crystal  space group  system  theory  remark  result
defect chalcopyrite mercury gallium selenide  -  -1.5% uniaxial strain along [001]  CHGNet 0.3.0+D3(BJ) (machine-learned potential)  -  E_strained − E_unstrained 0.421 meV/atom; uniaxial stress (tension positive) -0.322 GPa
Ti4C3N  Pm-3m  +3% uniaxial strain along [001], other dimensions held  PET-MAD-S 1.6 (machine-learned potential)  -  E_strained − E_unstrained 13.29 meV/atom; uniaxial stress (tension positive) 13.33 GPa
NaOH  Pbcm  -0.75% biaxial strain in the (010) plane  MACE-MPA-0+D3(BJ) (machine-learned potential)  doubtful: it relaxed to a cell whose proportions differ from the given one's by over 8%  E_strained − E_unstrained 0.219 meV/atom; average in-plane stress (σxx + σyy)/2 (tensile > 0) -0.467 GPa
SnGe5  Imm2  +2.4% biaxial strain in the (100) plane, other dimensions held  GFN1-xTB (tight binding)  -  E_strained − E_unstrained 13.99 meV/atom; average in-plane stress (σxx + σyy)/2 (tensile > 0) 3.450 GPa